{"formula": "GaN", "case": "Mg_Ga–Be_Ga, charge -1, spin 1/2, about C1 symmetry, nucleus: N with 1 Be at 1.83 Å and 3 Ga at 1.94 to 1.96 Å, 2.79 Å from the atom with the most spin", "xc": "r2SCAN on HSE06 geometries", "remark": "in a test radical the isotropic part was over 25% off the all-electron value", "¹⁴N isotropic hyperfine coupling constant [MHz]": 15.5, "dipolar hyperfine coupling T of ¹⁴N (A∥ = A_iso + 2T) [MHz]": 6.11}
{"formula": "AlN", "case": "Zr_Al defect, charge -1, spin 1, about C3v symmetry, nucleus: N with 3 Al at 1.83 to 1.86 Å and 1 Zr at 2.14 Å, 2.14 Å from the atom with the most spin, mean of 3 alike", "xc": "DD-PBE0 on HSE06 geometries", "¹⁴N isotropic hyperfine coupling constant [MHz]": -0.62, "dipolar hyperfine coupling T of ¹⁴N (A∥ = A_iso + 2T) [MHz]": 1.04, "e²Qq/h (¹⁴N) [MHz]": -0.80, "integrated spin magnetization in the atom's Voronoi volume [electrons]": 0.077}